PBEsol ΔSCF on r2SCAN+rVV10 geometries gives an N atom (in C4H12N2Si; bonded to 2 C and Si; N-C 1.45 Å, N-Si 1.69 Å) of the adsorbed product of the step O-SiH(NMe2)2* + H → O-SiH(NMe2)(NMeCH2)* + H2 (earlier: SiH(NMe2)3 binds at O-H and loses NMe2 as HNMe2) on SiO₂(101) (α-cristobalite, single SiOH: 4.9 nm⁻²) (coverage = 0.61/nm2) (remark: its lab check passed, but had no case like this; the product may have lower forms) an EB(N 1s) (adsorbate-free surface E_vac = 0, calibrated to one experimental line) of 404.28 eV. r2SCAN meta-GGA predicts that an O atom (bonded to 2 Ga and 2 Zn; 2.83 Å from the defect) at interstitial H (charge -1; as H on metal; nearest metals Zn at 1.7 Å, Ga at 1.8 Å, Zn at 2.7 Å, Ga at 2.9 Å and Zn at 3.0 Å) in amorphous-phase InGaZnO₄ (remark: such values missed their lab check; a learned potential made the glass; usually not the lowest form at this charge) has a ¹⁷O quadrupole coupling constant (C_Q) of 4.25 MHz and a quadrupolar asymmetry parameter ηQ of 0.31. harmonic transition-state theory on optB88-vdW//rev-vdW-DF2 gives the H-transfer step from adsorbed CH₂C(OH)CHCO to the Ru(0001) surface, CH₂C(OH)CHCO* → CH₂C(O)CHCO* + H* (remark: the same calculation in rev-vdW-DF2 missed its lab check on barriers) a log10 of the forward rate constant in s⁻¹ at 200 °C of 9.1, a log10 of the forward rate constant in s⁻¹ at 300 °C of 9.7, a log10 of the forward rate constant in s⁻¹ at 400 °C of 10.2, a log10 of the reverse rate coefficient in s⁻¹ per surface site at 300 °C, for unit coverages of the reacting species of 4.2 and a log10 of the reactive sticking coefficient at 300 °C of 0.0. harmonic transition-state theory on rev-vdW-DF2 gives hydrogen transfer from adsorbed Si₂H₆ to the Si-terminated HfSi(210) surface (b < c < a setting) to form adsorbed SiH₃SiH₂ (remark: this method missed its lab check on barriers) a log10 of the forward rate constant in s⁻¹ at 200 °C of 11.4, a log10 of the forward rate constant in s⁻¹ at 300 °C of 11.8, a log10 of the forward rate constant in s⁻¹ at 400 °C of 12.0, a log10 of the reverse rate coefficient in s⁻¹ per surface site at 300 °C, for unit coverages of the reacting species of 7.5 and a log10 of the reactive sticking coefficient at 300 °C of 0.0. optB88-vdW//rev-vdW-DF2 predicts that the reaction WOF4* + AlH2* → WOF3* + AlH2F* on W(110) (remark: the same calculation in rev-vdW-DF2 missed its lab check) has a reaction barrier referenced to the separately adsorbed reactants of 0.28 eV. HSE06 hybrid DFT gives Liᵢ in monoclinic HfO₂ (space group P2₁/c, No. 14) (ground-state structure at each charge state q) (remark: not checked against measurements) a change in defect formation energy at -1.5% volumetric strain under hydrostatic deformation, charge state +1, Fermi level at the VBM of 41 meV, a change in defect formation energy at +1.5% volumetric strain under hydrostatic deformation, charge state +1, Fermi level at the VBM of -58 meV, a strain-induced shift in formation energy under -2% in-plane biaxial strain on (001), q = +1, EF = E_VBM of 19 meV, a strain-induced shift in formation energy under +2% in-plane biaxial strain on (001), q = +1, EF = E_VBM of -82 meV, a strain-induced shift in formation energy for charge state q = +1 with EF at the valence band maximum, uniaxial stress along [100], ε = -1% of 2 meV and a strain-induced shift in formation energy for charge state q = +1 with EF at the valence band maximum, uniaxial stress along [100], ε = +1% of -5 meV. r2SCAN meta-GGA gives an N dangling bond (backed by two Si) with added H near the interface of SiO2 on Si3N4 (6.0 Å into the amorphous Si3N4 from interface 2) (remark: one site in one model; a lower structure may be missing; not checked against measurements) a binding energy of H relative to a free H atom (positive if bound), charge state 0 before and after binding of 4.83 eV, an E_bind of H (isolated-atom reference, positive = stable against loss of the atom), EF at the amorphous Si₃N₄ VBM of 4.83 eV, a detachment energy of hydrogen as a free atom when the Fermi level lies at midgap of amorphous Si₃N₄ of 3.85 eV and an energy required to remove the H atom to a free atom, with the Fermi level at the CBM of amorphous Si₃N₄ of 2.08 eV. LAK ΔSCF on r2SCAN geometries predicts that an In atom (with a share of the trapped electrons; neighbours O at 2.18, 2.22, 2.24, 2.32 and 2.36 Å; nearest metal In at 2.90 Å; 6.36 Å from the defect) at interstitial H (charge -1; as a hydroxyl; nearest metals In at 2.7 Å, In at 2.9 Å, In at 2.9 Å, In at 3.0 Å and In at 3.2 Å) in amorphous-phase In₂O₃ (remark: not checked against measurements; a learned potential made the glass; the structure isn't a minimum in HSE06; it may ionize in a larger cell; metals trap two of the electrons, and in HSE06 such forms are almost never as stable as charge +1; includes a lasting rearrangement of the glass; without the cell's charged background, about 0.2 eV higher per unit of positive charge) has an In 3d XPS binding energy shift vs. the mean over In atoms in the defect-free film of -0.27 eV. r2SCAN+rVV10 gives a free-standing wurtzite (P6_3mc) GaN(0001) slab with 4 cation layers (2×2 supercell, 3 F⁻ adsorbed on the positive surface and as many H⁺ on the negative surface per 35 Å² cell) (remark: not checked against measurements) a relative polar displacement (film center/bulk, along P_bulk) of 101 %, an in-plane cation–anion polar displacement magnitude δ∥ at the film center of 0.000 Å and a relative cation–anion displacement at the centre of the film (positive for cations shifted towards the positive surface) of 0.647 Å. transition-state theory on rev-vdW-DF2//r2SCAN+rVV10 predicts that tetrakis(dimethylamido)hafnium adsorbed on a full inhibitor layer of butyl(dimethylamino)dimethylsilane (bound by SiMe2(nBu)(NMe2) → SiC8H20N* + ½ H2; 1.3 per nm²) on clean (111) facet of Cu (A = 1.48 nm² per cell) (remark: not checked against measurements; with estimated vibrations) has an activation energy for molecular desorption from the Arrhenius equation at 250 °C of 0.63 eV, a common logarithm of k_des in s⁻¹ for the molecularly adsorbed species leaving intact at 150 °C of 11.6 and a common logarithm of k_des in s⁻¹ for the molecularly adsorbed species leaving intact at 250 °C of 13.0. r2SCAN meta-GGA gives vacancy-mediated Hf self-diffusion in hexagonal HfB₂ (space group P6/mmm, No. 191) (native-atom diffusion, not impurity diffusion) a relaxation volume in the lowest-energy state of -3.1 Å^3 and a saddle-point relaxation volume of 3.5 Å^3. PBE0-D3(BJ)/SMD//B3LYP-D4 predicts that the aqueous cleavage of the Si-O bond of Si(OH)-O at a bridgehead of the cage Si(OSiH2O)3SiH (a cluster model of SiO2) by acid hydrolysis with H3O⁺ (with 3 extra explicit water molecules and 1 M etchant, via an associative route) (remark: this method missed its lab check; probably too high, as the hydronium must stay beside the bond) has a ΔG(separated reactants → product complex) at 25 °C of 40.1 kJ/mol. r2SCAN ΔSCF on r2SCAN+rVV10 geometries gives a surface Mo atom (bonded to O and 10 Mo, and to N of the adsorbate; 0.9 Å below the adsorbate-free surface's top heavy atom; one of 2 alike) beside reacted ZrCp(NMe2)3 (split into C9H17N2Zr (on Mo and O) and C2H6N (on Mo)) on Mo(110) slab with a p(2×1) array of O adatoms in threefold-coordinated hollows (½ monolayer) (coverage = 0.89/nm2) (remark: its lab check passed, but had no case like this; other products may be lower) a Mo 3d5/2 core-electron binding energy (CEBE) from EF on a scale anchored to one measured line of 228.06 eV, a Mo 3d5/2 CLS relative to the substrate component of 0.16 eV, an initial-state component of the Mo 3d5/2 binding energy shift with respect to the substrate line of 0.34 eV and a final-state contribution to the Mo 3d5/2 core-level shift relative to the substrate peak of -0.18 eV. PBEsol on r2SCAN geometries gives substitutional germanium on an tantalum site in a-Ta₄N₅ (mean value over the sites sampled) (remark: not checked against measurements; a learned potential made the glass; sites were chosen for an easy hop of the host's atom) a defect-pair binding energy with a neighbouring V_Ta (positive: attractive, negative: repulsive) of 0.03 eV, a barrier to jump into a neighbouring Ta vacancy of 0.74 eV and a vacancy-hop activation energy relative to Ta self-diffusion (migration barrier difference minus binding energy) of -0.46 eV. HSE06 + Boltzmann transport with a constant relaxation time predicts that tetragonal LaOsGe₃ (space group I4mm, No. 107) (r2SCAN-optimized geometry) (remark: the same calculation in r2SCAN missed its lab check on Hall coefficients for a constant mean free path) has an ordinary RH at 295 K (H ∥ a, low-field limit, negative if electron-like) of 3.35 ×10⁻¹⁰ m³/C, a low-field ordinary Hall coefficient RH at 295 K for B ∥ c of 4.84 ×10⁻¹⁰ m³/C and a direction-averaged ordinary low-field Hall coefficient RH at 295 K (negative for electrons) of 3.85 ×10⁻¹⁰ m³/C. rev-vdW-DF2 predicts that an ordered monolayer of the alkyne C14H26 (Si-H* + R-C≡CH → Si-CH=CHR*, R = dodecyl) on Si(111) with a full monolayer of atomic H in atop positions (molecular coverage 5.21 nm⁻², 2 per periodic cell) has a number of gauche defects in the tails of 0 per cell, a ⟨N_bonds⟩ (molecule–surface) of 1 per molecule and a mean d(C_mol–Si_surf) of 1.89 Å.